Computed values

one Mo atom on suspended single-layer 1H-WSe2 with two adjacent Se2 double vacancies, each an empty column by r2SCAN+rVV10 (remark: this method missed its lab check) -> E_b at the lowest-energy site, relative to the free atom (positive = bound) 4.64 eV, energy at the top of the pass-through barrier, relative to the atom far from the sheet -3.42 eV, relative energy of the deepest site (zero: Mo atom in its bulk) 1.36 eV, energy change on moving one Mo atom from the bulk to the transition state for crossing the sheet 2.57 eV, energy relative to an adatom on the pristine sheet at its deepest site -3.91 eV, energy difference between the penetration transition state and an adatom on the pristine sheet, positive if the transition state is higher -2.69 eV
cubic Co [Fm-3m], pair of Mn atoms, each substituting for Co,, 108-site supercell, 4.31 Å apart, on lattice sites 4.30 Å apart, sharing 2 host neighbours, parallel moments by PBEsol on rescaled r2SCAN geometries (remark: the same calculation in r2SCAN missed its lab check on indium's pairs in Cu and Ag) -> binding energy of the complex (positive if association is favoured) -0.026 eV
Na adatom on freestanding perfect graphene, biaxially stretched by 6% by RPBE on r2SCAN+rVV10 geometries (remark: the same calculation in r2SCAN+rVV10 missed its lab check) -> E_b at the lowest-energy site, relative to the free atom (positive = bound) 1.00 eV, energy at the top of the pass-through barrier, relative to the atom far from the sheet 9.99 eV
single Ta atom on free-standing ML 1H-WS2 with one empty S column by RPBE on r2SCAN+rVV10 geometries (remark: the same calculation in r2SCAN+rVV10 missed its lab check) -> E_b at the lowest-energy site, relative to the free atom (positive = bound) 4.80 eV, energy at the top of the pass-through barrier, relative to the atom far from the sheet -0.30 eV, energy relative to an adatom on the pristine sheet at its deepest site -3.26 eV, energy difference between the penetration transition state and an adatom on the pristine sheet, positive if the transition state is higher 1.25 eV
one Co atom on free-standing monolayer 1H-WS2 with two neighbouring S vacancies in the upper face by rev-vdW-DF2 on r2SCAN+rVV10 geometries (remark: the same calculation in r2SCAN+rVV10 missed its lab check) -> E_b at the lowest-energy site, relative to the free atom (positive = bound) 4.01 eV, energy at the top of the pass-through barrier, relative to the atom far from the sheet -0.95 eV, energy relative to an adatom on the pristine sheet at its deepest site -1.51 eV, energy difference between the penetration transition state and an adatom on the pristine sheet, positive if the transition state is higher 1.56 eV
Na single atom on pristine 1H-phase MoTe2 monolayer, free-standing by HSE06+rVV10 on r2SCAN+rVV10 geometries (remark: the same calculation in r2SCAN+rVV10 missed its lab check) -> E_b at the lowest-energy site, relative to the free atom (positive = bound) 1.17 eV, energy at the top of the pass-through barrier, relative to the atom far from the sheet 2.09 eV
single aluminum adatom on a suspended hexagonal SiO2 bilayer without defects by HSE06+rVV10 on r2SCAN+rVV10 geometries (remark: the same calculation in r2SCAN+rVV10 missed its lab check) -> E_b at the lowest-energy site, relative to the free atom (positive = bound) 0.19 eV, energy at the top of the pass-through barrier, relative to the atom far from the sheet 0.75 eV
single Ir atom on a pristine 2D InSe sheet, one monolayer thick and freestanding by r2SCAN+rVV10 (remark: this method missed its lab check) -> E_b at the lowest-energy site, relative to the free atom (positive = bound) 5.65 eV, energy at the top of the pass-through barrier, relative to the atom far from the sheet -3.49 eV, relative energy of the deepest site (zero: Ir atom in its bulk) 1.93 eV, energy change on moving one Ir atom from the bulk to the transition state for crossing the sheet 4.09 eV
one N atom on free-standing monolayer h-BN with a single N vacancy, the relaxed defect's two sides differ, and one is called the upper by rev-vdW-DF2 on r2SCAN+rVV10 geometries (remark: barely checked against measurements) -> E_b (most stable site, vs. free atom, positive when bound) 12.70 eV, energy relative to ½ N2 (at its deepest site) -7.58 eV, energy relative to an adatom on the pristine sheet (at its deepest site) -12.18 eV
Cu [Fm-3m], Zr-C pair (Zr on Cu's site and interstitial C), 108-site supercell, 2.42 Å apart, sharing 3 host neighbours, C beside 6 Cu by RPBE on rescaled r2SCAN geometries (remark: not checked against measurements) -> binding energy of the complex (positive if association is favoured) 0.407 eV
Li single atom on pristine 1H-phase WSe2 monolayer, free-standing by r2SCAN+rVV10 (remark: this method missed its lab check) -> E_b at the lowest-energy site, relative to the free atom (positive = bound) 1.20 eV, energy at the top of the pass-through barrier, relative to the atom far from the sheet 1.75 eV, relative energy of the deepest site (zero: Li atom in its bulk) 0.42 eV, energy change on moving one Li atom from the bulk to the transition state for crossing the sheet 3.37 eV
one Sn atom on free-standing monolayer 1H-WSe2 with two neighbouring Se vacancies in the upper face by RPBE on r2SCAN+rVV10 geometries (remark: the same calculation in r2SCAN+rVV10 missed its lab check) -> E_b at the lowest-energy site, relative to the free atom (positive = bound) 2.36 eV, energy at the top of the pass-through barrier, relative to the atom far from the sheet 2.44 eV, energy relative to an adatom on the pristine sheet at its deepest site -1.90 eV, energy difference between the penetration transition state and an adatom on the pristine sheet, positive if the transition state is higher 2.90 eV
one Zn atom on free-standing graphene with a divacancy whose 4 rim atoms are replaced by N by r2SCAN+rVV10 (remark: this method missed its lab check) -> E_b at the lowest-energy site, relative to the free atom (positive = bound) 4.18 eV, relative energy of the deepest site (zero: Zn atom in its bulk) -2.50 eV, energy relative to an adatom on the pristine sheet at its deepest site -4.04 eV
single Co atom on unsupported graphene with a six-carbon pore, one hexagon in size, whose 6 pore-edge atoms are substituted by O by rev-vdW-DF2 on r2SCAN+rVV10 geometries (remark: the same calculation in r2SCAN+rVV10 missed its lab check) -> E_b at the lowest-energy site, relative to the free atom (positive = bound) 1.07 eV, energy at the top of the pass-through barrier, relative to the atom far from the sheet -0.25 eV, energy relative to an adatom on the pristine sheet at its deepest site -0.29 eV, energy difference between the penetration transition state and an adatom on the pristine sheet, positive if the transition state is higher 0.53 eV
one Ni adatom on free-standing monolayer 1T-PtSe2 with one Pt vacancy by rev-vdW-DF2 on r2SCAN+rVV10 geometries (remark: the same calculation in r2SCAN+rVV10 missed its lab check; a much deeper state that heals the lattice may be missing; a lower state that displaces an atom of the sheet isn't counted) -> E_b at the lowest-energy site, relative to the free atom (positive = bound) 4.74 eV
single Ti atom on free-standing ML 1T-HfS2 with a top-bottom S vacancy pair at the shortest possible separation by rev-vdW-DF2 on r2SCAN+rVV10 geometries (remark: the same calculation in r2SCAN+rVV10 missed its lab check) -> E_b at the lowest-energy site, relative to the free atom (positive = bound) 5.18 eV, energy relative to an adatom on the pristine sheet at its deepest site -0.48 eV
cubic Al [Fm-3m], Mn_Al-N_i pair, 108-site supercell, 4.33 Å apart, sharing 1 host neighbour, N beside 4 Al by PBEsol on rescaled r2SCAN geometries (remark: not checked against measurements; takes r2SCAN's k-mesh correction, which is too large for this functional; may not be converged with the k-mesh) -> binding energy of the complex (positive if association is favoured) 0.080 eV
one Ir atom on free-standing monolayer 1H-WSe2 with a vacancy of one W and three of its Se neighbours (cut from the upper face) by rev-vdW-DF2 on r2SCAN+rVV10 geometries (remark: the same calculation in r2SCAN+rVV10 missed its lab check) -> E_b at the lowest-energy site, relative to the free atom (positive = bound) 8.00 eV, energy at the top of the pass-through barrier, relative to the atom far from the sheet -7.99 eV, energy relative to an adatom on the pristine sheet at its deepest site -5.17 eV, energy difference between the penetration transition state and an adatom on the pristine sheet, positive if the transition state is higher -5.16 eV
one Bi atom on suspended single-layer 1H-WS2 with two adjacent S2 double vacancies, each an empty column by rev-vdW-DF2 on r2SCAN+rVV10 geometries (remark: the same calculation in r2SCAN+rVV10 missed its lab check; a lower state that displaces an atom of the sheet isn't counted) -> E_b at the lowest-energy site, relative to the free atom (positive = bound) 2.94 eV, energy relative to an adatom on the pristine sheet at its deepest site -2.61 eV
isolated Re atom on free-standing Stone-Wales-defected graphene by r2SCAN+rVV10 (remark: this method missed its lab check; a second code binds it more weakly) -> E_b at the lowest-energy site, relative to the free atom (positive = bound) 2.88 eV, energy at the top of the pass-through barrier, relative to the atom far from the sheet 0.46 eV
single Pt atom on free-standing monolayer 1H-MoTe2 with one Te of the top layer substituted by O by r2SCAN+rVV10 (remark: this method missed its lab check) -> E_b at the lowest-energy site, relative to the free atom (positive = bound) 3.96 eV, energy at the top of the pass-through barrier, relative to the atom far from the sheet -2.85 eV, relative energy of the deepest site (zero: Pt atom in its bulk) 2.15 eV, energy change on moving one Pt atom from the bulk to the transition state for crossing the sheet 3.26 eV, energy relative to an adatom on the pristine sheet at its deepest site -0.33 eV, energy difference between the penetration transition state and an adatom on the pristine sheet, positive if the transition state is higher 0.78 eV
one Ir atom on free-standing monolayer h-BN with a single B vacancy, at 6% biaxial tension by HSE06+rVV10 on r2SCAN+rVV10 geometries (remark: the same calculation in r2SCAN+rVV10 missed its lab check) -> E_b at the lowest-energy site, relative to the free atom (positive = bound) 9.60 eV, energy at the top of the pass-through barrier, relative to the atom far from the sheet -8.79 eV, energy relative to an adatom on the pristine sheet at its deepest site -8.14 eV, energy difference between the penetration transition state and an adatom on the pristine sheet, positive if the transition state is higher -7.32 eV
single Sb atom on free-standing ML 1T-HfSe2 with a top-bottom Se vacancy pair at the shortest possible separation by HSE06+rVV10 on r2SCAN+rVV10 geometries (remark: the same calculation in r2SCAN+rVV10 missed its lab check; may not be converged; the empty opening is metastable) -> E_b at the lowest-energy site, relative to the free atom (positive = bound) 4.84 eV, energy at the top of the pass-through barrier, relative to the atom far from the sheet -3.07 eV, energy relative to an adatom on the pristine sheet at its deepest site -4.31 eV, energy difference between the penetration transition state and an adatom on the pristine sheet, positive if the transition state is higher -2.54 eV
single Mn atom on free-standing ML 1H-WSe2 with one empty Se column by rev-vdW-DF2 on r2SCAN+rVV10 geometries (remark: the same calculation in r2SCAN+rVV10 missed its lab check) -> E_b at the lowest-energy site, relative to the free atom (positive = bound) 2.80 eV, energy at the top of the pass-through barrier, relative to the atom far from the sheet -0.71 eV, energy relative to an adatom on the pristine sheet at its deepest site -2.44 eV, energy difference between the penetration transition state and an adatom on the pristine sheet, positive if the transition state is higher -0.35 eV
Sn single atom + 2 V_S (adjacent, both top layer) in free-standing 1H-MoS2 monolayer by r2SCAN+rVV10 (remark: this method missed its lab check) -> E_b at the lowest-energy site, relative to the free atom (positive = bound) 3.41 eV, energy at the top of the pass-through barrier, relative to the atom far from the sheet 1.80 eV, relative energy of the deepest site (zero: Sn atom in its bulk) -0.02 eV, energy change on moving one Sn atom from the bulk to the transition state for crossing the sheet 5.19 eV, energy relative to an adatom on the pristine sheet at its deepest site -2.23 eV, energy difference between the penetration transition state and an adatom on the pristine sheet, positive if the transition state is higher 2.99 eV
Al single atom on pristine 1T-phase HfSe2 monolayer, free-standing by RPBE on r2SCAN+rVV10 geometries (remark: the same calculation in r2SCAN+rVV10 missed its lab check) -> E_b at the lowest-energy site, relative to the free atom (positive = bound) 1.98 eV
one Ru atom on free-standing monolayer 1H-NbS2 with two S vacancies, one in each face and as close as they can be by r2SCAN+rVV10 on rev-vdW-DF2 geometries (remark: this method missed its lab check; noisy, as this method makes the sheet falsely magnetic) -> E_b at the lowest-energy site, relative to the free atom (positive = bound) 6.57 eV, energy at the top of the pass-through barrier, relative to the atom far from the sheet -4.59 eV, energy relative to an adatom on the pristine sheet at its deepest site -2.04 eV, energy difference between the penetration transition state and an adatom on the pristine sheet, positive if the transition state is higher -0.05 eV
isolated Ta atom on defective free-standing ML 1T-HfSe2 (one V_Se, upper Se sublayer) by HSE06+rVV10 on r2SCAN+rVV10 geometries (remark: the same calculation in r2SCAN+rVV10 missed its lab check) -> E_b at the lowest-energy site, relative to the free atom (positive = bound) 5.57 eV, energy relative to an adatom on the pristine sheet at its deepest site -0.80 eV
one Rh atom on free-standing monolayer 1H-MoSe2 with two Se vacancies, one in each face and as close as they can be by HSE06+rVV10 on r2SCAN+rVV10 geometries (remark: the same calculation in r2SCAN+rVV10 missed its lab check) -> E_b at the lowest-energy site, relative to the free atom (positive = bound) 4.38 eV, energy relative to an adatom on the pristine sheet at its deepest site -1.96 eV
Zn adatom on free-standing 1H-WS2 monolayer with a WS_3 vacancy cut from the upper face, one W removed with three of its S neighbours by rev-vdW-DF2 on r2SCAN+rVV10 geometries (remark: the same calculation in r2SCAN+rVV10 missed its lab check) -> E_b at the lowest-energy site, relative to the free atom (positive = bound) 1.17 eV, energy at the top of the pass-through barrier, relative to the atom far from the sheet -0.99 eV, energy relative to an adatom on the pristine sheet at its deepest site -1.02 eV, energy difference between the penetration transition state and an adatom on the pristine sheet, positive if the transition state is higher -0.85 eV
isolated Pt atom on free-standing monolayer 1H-MoS2 containing a tilt grain boundary of misorientation angle 21.8° made of 5- and 7-membered rings with S-S homoelemental bonds by r2SCAN+rVV10 (remark: this method missed its lab check) -> E_b at the lowest-energy site, relative to the free atom (positive = bound) 6.17 eV, energy at the top of the pass-through barrier, relative to the atom far from the sheet -4.34 eV, relative energy of the deepest site (zero: Pt atom in its bulk) -0.06 eV, energy change on moving one Pt atom from the bulk to the transition state for crossing the sheet 1.77 eV, energy relative to an adatom on the pristine sheet at its deepest site -3.05 eV, energy difference between the penetration transition state and an adatom on the pristine sheet, positive if the transition state is higher -1.22 eV
one Zn atom on free-standing pristine monolayer 1T-HfSe2 by HSE06+rVV10 on r2SCAN+rVV10 geometries (remark: the same calculation in r2SCAN+rVV10 missed its lab check) -> E_b at the lowest-energy site, relative to the free atom (positive = bound) 0.23 eV